Calculated properties

At the PET-MAD-S 1.6 (machine-learned potential) level, tetragonal Pd₄SiP (space group I4₁/amd) shows an elastic constant C44 of 51.06 GPa, a Poisson's ratio (Hill) of 0.358, an isotropic aggregate V_P of 4.744 km/s, an aggregate shear-wave velocity V_S of 2.231 km/s and a Debye temperature from elastic constants of 301.3 K.
According to DFT (r2SCAN), a substitutional Hg impurity at the Cd site (site 1 of 6) in orthorhombic ordered CdS₀.₆₂₅Se₀.₁₂₅Te₀.₂₅ (space group Pmm2) (1 in 16) has a calculated max. energy gap near E_F of 0.810 eV and a calculated E_LUMO − E_HOMO of 0.810 eV.
At the DFT (PBEsol) level, Sc substituting for Ti (site 2 of 2) in Ti8GaC4 (space group C2/m) (1 in 16) (remark: doubtful: it relaxed to a cell whose proportions differ from the given one's by over 8%) shows an energy of substitution of 0.35 eV.
At the PET-OMat-S (machine-learned potential) level, a neutral Y interstitial in rhombohedral Y₈GeP₃Te₄ (space group R-3m) (32-atom cell, from the pure elements) shows a defect formation enthalpy ΔH_f of 4.04 eV.